Calculated properties

According to DFT (LDA), the Ba$_{2}$IrPdIn$_{4}$(0 1 0) surface (space group Amm2) (9.0 Å thick) has a mean density of states in a window of roughly ±0.2 eV centred on E$_{F}$ of 0.528 states/eV per atom.

According to DFT (PBEsol), the (0001) surface of Sc4RhNi2 (space group R-3m) (14.4 Å film) has a mean density of states in a window of roughly ±0.2 eV centred on E$_{F}$ of 0.616 states/eV per atom.

At the DFT (r2SCAN) level, the Ti$_{3}$MoC$_{3}$(0 0 1) surface (space group Cmcm) (4.3 Å thick) (remark: doubtful) shows a mean density of states in a window of roughly ±0.2 eV centred on E$_{F}$ of 0.168 states/eV per atom.

According to HSE03, the Sr$_{3}$Mg$_{2}$Au$_{3}$Sn(1 1 0) surface (space group Amm2) (8.2 Å thick) has a mean density of states in a window of roughly ±0.2 eV centred on E$_{F}$ of 0.461 states/eV per atom.

According to DFT (LDA), the CoNi$_{3}$Cu$_{2}$(1 1 0) surface (space group P4mm) (7.0 Å thick) has a mean density of states in a window of roughly ±0.2 eV centred on E$_{F}$ of 1.422 states/eV per atom and a largest local magnetic moment (spin contribution) of 1.839 Bohr magnetons.

According to DFT (PBEsol), the (110) surface of Sc2RuPd (space group P4/mmm) (6.8 Å film) has a mean density of states in a window of roughly ±0.2 eV centred on E$_{F}$ of 0.727 states/eV per atom.

According to HISS+SOC, the ScPtNiGa(10-10) surface (space group P6$_{3}$mc) (10.8 Å thick) has a mean density of states in a window of roughly ±0.2 eV centred on E$_{F}$ of 0.373 states/eV per atom.

According to hybrid DFT (HSE06), the TaSn$_{2}$(0001) surface (space group P6$_{2}$22) (12.3 Å thick) has a mean density of states in a window of roughly ±0.2 eV centred on E$_{F}$ of 0.661 states/eV per atom.